Q: What does PBEsol give for the band of the symmetric Si-Cl stretch of Cl bonded to Si (the higher in wavenumber of 2 such; one mode per cell) at the reacting site after the step O-H* + Si2Cl6 → O-Si(SiCl3)Cl2* + HCl (SiCl3 = trichlorosilyl) on OH-terminated amorphous SiO2 (4.1 OH nm⁻²) (cell covering 1.5 square nanometres) (remark: not checked against measurements; one small patch, and a learned potential made the glass; the product may have lower forms; less sure, as it couples to atoms that were held; rough, from few k-points)?
A: The infrared band strength per cell, summed over the two in-plane axes is 70 km/mol.